Crystal & Symmetry & System & Theory & Remark & Result & lab value \\
\hline
CuPt-ordered GaAs$_{0.5}$Sb$_{0.5}$ & - & Ge on the As site, site fraction 1/7 & PBE & - & near-Fermi-level density of states (DOS, window half-width ≈ 0.4 eV) 0.131 states/eV per atom & - \\
ZnO (10-10) & - & 11.2 Å thick film & HSE06@PBE & - & E$_{vac}$ − E$_{CBM}$ 4.78 eV & electron affinity 4.6 eV (single crystal, (10-10) face, sputtered and annealed, extrapolated to time zero after annealing, ARUPS) \\
ZrO2 & P42/nmc & (100) surface, 7.2 Å film & GLLB-SC & - & calculated band gap E$_{g}$ 6.53 eV & bulk ZrO2 (tetragonal, P42/nmc): band gap 5.8 eV \\
CsPbBrCl$_{2}$ & P4/mmm, no. 123 & - & PBE & - & bulk modulus 21 GPa & - \\
TiSiN2O & Cm & - & PBEsol & - & mean electronic dielectric constant ε$_{∞}$ 5.415; static refractive index n(0) averaged over directions 2.327 & - \\
LaFe4P12 & Im-3 & neutral Fe vacancy, 34-atom cell, from the pure elements & rev-vdW-DF2 & doubtful: it includes the strain energy of another functional's geometry & formation energy 3.94 eV & - \\
MnFe$_{5}$ (100) & C2/m, no. 12 & 13.6 Å thick film & PBEsol & - & magnetic moment 1.95 μ_B/atom & - \\
ZrTiNbN$_{3}$ (010) & Imm2, no. 44 & 8.9 Å thick film & SevenNet-0 (machine-learned potential) & - & surface energy per unit area 0.99 J/m² & - \\
TiO$_{2}$ (010) & Pnma, no. 62 & 9.4 Å thick film & HSE06 & - & E$_{vac}$ − E$_{VBM}$ 8.40 eV & TiO2 (phase not stated): ionisation energy 7.3 eV \\
ordered Ga$_{0.375}$Al$_{0.625}$P & P3m1, no. 156 & Si on the P site (next to 2 Al and 2 Ga), site fraction 1/16 & PBE+D3 & doubtful: the moment doesn't fit the electron count, so bands are partly filled on this k-mesh & total magnetization of the cell 0.554 Bohr magnetons; largest single-site spin moment (m$_{max}$) 0.217 Bohr magnetons & - \\
ThOS (100) & P4/nmm, no. 129 & 7.9 Å thick film & HSE06 & - & E$_{vac}$ − E$_{VBM}$ 5.56 eV & - \\
PtPdSi$_{2}$ (010) & Pmc2$_{1}$, no. 26 & 6.1 Å thick film & PET-OMat-S (machine-learned potential) & - & surface energy per unit area 1.72 J/m² & - \\
SnGeSi$_{8}$C$_{10}$ & Pm, no. 6 & - & LDA & - & hole effective mass (harmonic mean over directions) 0.620 mₑ & - \\
YScInN$_{3}$ & Imm2, no. 44 & Ba on the Y site, site fraction 1/5 & mBJ & - & total magnetization of the cell 1 Bohr magnetons; largest single-site spin moment (m$_{max}$) 0.211 Bohr magnetons & - \\
ordered GaP$_{0.75}$As$_{0.25}$ & Pmm2, no. 25 & - & MACE-MPA-0 (machine-learned potential) & - & volume per atom 21.5 A^3/atom & - \\
HfGeO$_{4}$ (010) & Cmmm, no. 65 & 10.0 Å thick film & PBE & - & calculated lowest direct band-gap energy E$_{dir}$ 0.867 eV & - \\
Co2Pd & I4/mmm & (110) surface, 7.4 Å film & PBEsol & - & mean nearest-neighbour (NN) spacing 2.388 Å; separation of the film's two opposite outermost atomic planes 5.750 Å; closest atom–atom distance 2.287 Å & - \\
Cu (001) & - & 5.3 Å thick film & PBEsol & - & mean nearest-neighbour (NN) spacing 2.501 Å; separation of the film's two opposite outermost atomic planes 3.494 Å; closest atom–atom distance 2.501 Å & - \\
IrPtCu2Al8 & P422 & - & PET-MAD-S 1.6 (machine-learned potential) & - & bulk modulus 124 GPa & - \\
HfZrV$_{2}$H$_{8}$ & R-3m, no. 166 & - & PBE & - & volume per atom 7.8 A^3/atom & - \\
CdHgSTe (11-20) & P3m1, no. 156 & 6.6 Å thick film & HSE06 & - & E$_{vac}$ − E$_{VBM}$ 6.06 eV & - \\
ordered Ge$_{1.5}$Si$_{1.5}$N$_{4}$ & Imm2, no. 44 & - & vdW-DF-cx & - & calculated largest eigenvalue gap in the neighborhood of the Fermi level 2.074 eV; calculated HOMO-LUMO energy gap ΔE$_{HL}$ 2.074 eV & - \\
ordered Hf$_{0.5}$Ti$_{0.5}$N & P4/mmm, no. 123 & neutral Ti-site vacancy, (001) biaxial strain ε = +2%, 32-atom cell, relative to the pure elements & LDA & doubtful: it includes the strain energy of another functional's geometry & formation energy 3.36 eV & - \\
BaSr2Sn3O9 & P-3m1 & - & PBE & doubtful & hole effective mass (harmonic mean over directions) 1.022 mₑ & - \\
GeSb$_{2}$Te$_{4}$ & R3m, no. 160 & sheet, 1-layer slab & HSE03 & doubtful: the step to a band edge, which was taken from another method's bands, may not hold here & E$_{vac}$ − E$_{VBM}$ 4.62 eV & - \\
CsICl$_{2}$ (11-20) & R-3m, no. 166 & 9.0 Å thick film & PBE+D3(BJ) & doubtful: it includes the strain energy of another functional's geometry & surface energy per unit area 0.17 J/m² & - \\
rock-salt LaSb & Fm-3m & (001) surface, 9.8 Å film & rev-vdW-DF2 & doubtful & work function 3.81 eV & - \\
LaNiSi (110) & I4$_{1}$md, no. 109 & 7.3 Å thick film & LDA & - & mean nearest-neighbour (NN) spacing 2.447 Å; separation of the film's two opposite outermost atomic planes 5.583 Å; closest atom–atom distance 2.213 Å & - \\
wurtzite InN & P63mc & (10-10) surface, 12.4 Å film & PBEsol & - & E$_{vac}$ − E$_{VBM}$ 5.27 eV & - \\
HfZrGe$_{2}$O$_{8}$ & I-4, no. 82 & - & r2SCAN+rVV10 & doubtful: it includes the strain energy of another functional's geometry & ΔH$_{f}$ -2.88 eV/atom & - \\
TiSb2 & I4/mcm & - & PBE & doubtful: it includes the strain energy of another functional's geometry & ΔH$_{f}$ -0.38 eV/atom & - \\
ordered Cd$_{0.5}$Hg$_{0.5}$Te & P3m1, no. 156 & - & PBE & - & volume per atom 36.3 A^3/atom & - \\